According to r2SCAN meta-GGA, TiCu3 (Pmmn) (-2% axial strain in the [010] direction) (remark: without LO-TO splitting) has a highest Γ-point phonon frequency of 277 1/cm.

According to DFT (PBEsol), L21 ZrAu2In (remark: doubtful) has a Fermi velocity averaged over the Fermi surface of 7.026 10⁵ m/s.

According to HSE06 hybrid DFT, NaKSe (F-43m) has an E_f of -1.13 eV/atom.

According to r2SCAN meta-GGA, Ag5Sn (P-62m) (-1% biaxial strain in the (0001) plane) has a cell parameter a of 5.056 Å, a c of 4.883 Å, a ρ of 10.11 g/cm^3, an average nearest-neighbor distance ⟨dNN⟩ of 2.913 Å, a shortest Ag–X distance (X in the first shell) of 2.907 Å and a longest center-to-vertex distance in the Ag coordination polyhedron of 2.975 Å.